DFT results

## tetragonal Rb₂KScF₆
SevenNet-l3i5 (machine-learned potential) results
formation energy: -3.37 eV per atom